Q: What does DFT (PBEsol) give for Mn3Co3Ni2 [Immm]?
A: The E_f is 0.05 eV atom⁻¹.

Q: What does DFT (PBEsol) give for Co1 Ga5 U1 [P4/mmm, no. 123]?
A: The E_f is -0.33 eV atom⁻¹.

Q: What does DFT (PBEsol) give for Al1 As1 H1 Na1 [P6₃mc, no. 186]?
A: The E_f is -0.40 eV atom⁻¹.

Task: estimate the revTPSS result for ZrNiRh2 [Pmmm] (remark: doubtful: it includes the strain energy of another functional's geometry).
Answer: E_f -0.62 eV atom⁻¹

Task: estimate the DFT (PBEsol) result for Co2 Ir1 Rh1 Ta4 [Amm2, no. 38].
Answer: E_f -0.30 eV atom⁻¹

Q: What does rev-vdW-DF2 give for PbAt2 [P63mc]?
A: The E_f is -0.70 eV atom⁻¹.

Task: estimate the vdW-DF3-opt1 result for TiTa2S2Se4 [P3m1].
Answer: E_f -0.99 eV atom⁻¹

Q: What does r2SCAN meta-GGA give for La4 N4 Pd1 Pt1 [Cmmm, no. 65]?
A: The E_f is -1.45 eV atom⁻¹.

Task: estimate the SevenNet-0 (machine-learned potential) result for Co3 Ir1 Si8 [Cmmm, no. 65].
Answer: E_f -0.46 eV atom⁻¹

Q: What does BEEF-vdW give for Cd1 Hg4 Mg1 Se2 Te4 [C2, no. 5] (remark: doubtful: it includes the strain energy of another functional's geometry)?
A: The E_f is -0.21 eV atom⁻¹.

Q: What does r2SCAN meta-GGA give for Co4 Ir3 Ru1 [Cm, no. 8] (remark: doubtful)?
A: The E_f is 0.10 eV atom⁻¹.

Q: What does DFT-LDA give for Ga4 Ir1 Pt1 Sr2 [Amm2, no. 38] (remark: doubtful: it includes the strain energy of another functional's geometry)?
A: The E_f is -0.67 eV atom⁻¹.